Simulation summary

Formula & Symmetry & Functional & Result \\
\hline
(21$\bar{3}$1) hexagonal YCuAl surface & P$\bar{6}$2m, hexagonal & r2SCAN meta-GGA & E$_{surf}$ 1.48 J m⁻² \\
monoclinic Ca$_3$(TeO$_3$)$_2$Br$_2$ & C2/m, monoclinic & r2SCAN+rVV10 & average volume per atom 20.3 Å³/atom \\
orthorhombic CrTiO$_4$ & Cmmm, orthorhombic & r2SCAN meta-GGA & theoretical bandgap energy 0.00 eV \\
orthorhombic dicalcium silicide & - & r2SCAN meta-GGA & compression modulus 39 GPa \\
monoclinic KSbS$_2$ & C2/c, monoclinic & r2SCAN+rVV10 & exothermicity of the O$_2$ uptake reaction 4.74 eV per molecule; gravimetric O$_2$ uptake in the first step 7.1 % \\
anti-K2NiF4-type K$_4$OBr$_2$ & - & r2SCAN+rVV10 & G-modulus 10 GPa; modulus of elasticity 25 GPa \\
orthorhombic sodium iodate & Pnma, orthorhombic & HSE06 hybrid DFT & theoretical minimum direct band gap 5.36 eV \\
(100) orthorhombic Hf$_3$TaGa$_2$ surface & Fmm2, orthorhombic & r2SCAN meta-GGA & work function φ 4.60 eV \\
orthorhombic Li$_3$FeO$_3$ & Pnma, orthorhombic & r2SCAN+U & G-modulus 46 GPa; modulus of elasticity 116 GPa \\
(001) monoclinic NaBaBS$_3$ surface & P2$_1$/c, monoclinic & r2SCAN+rVV10 & E$_{surf}$ 0.46 J m⁻² \\
cubic BaScO$_3$ & Pm$\bar{3}$m, cubic & r2SCAN meta-GGA & site magnetic moment (max.) 0.34 Bohr magnetons; spontaneous magnetization 0.16 T; absolute spin polarisation at the Fermi level 100 %; E(lowest non-FM order) − E(FM) 24 meV per magnetic atom \\
murdochite-type Ni$_6$MnO$_8$ & - & spin-polarised G0W0@HSE06 (with PBEsol+U's spin-orbit coupling added) & energy separation between spin-up and spin-down conduction band minima from one-shot GW on HSE06 with spin-orbit interaction 0.69 eV; G0W0(HSE06) quasiparticle gap including SOC 3.95 eV; energy of the lowest unoccupied d state above the CBM (G0W0 on HSE06, with SOC) 0.00 eV \\
henmilite (Ca2Cu[B(OH)4]2(OH)4) & P-1 & r2SCAN+rVV10 & net magnetization 0.00 μB per atom \\
monoclinic Mg$_2$Pd$_5$ & C2/c, monoclinic & r2SCAN meta-GGA & net magnetization 0.00 μB per atom \\
(210) tetragonal Ca$_7$Ge$_3$N$_2$ surface & I4/mmm, tetragonal & r2SCAN meta-GGA & work function φ 2.27 eV \\
monoclinic Sr$_3$Ge$_4$P$_6$ & P2$_1$/m, monoclinic & r2SCAN meta-GGA & clamped-ion permittivity ε$_∞$ computed with the r2SCAN functional 9.31 \\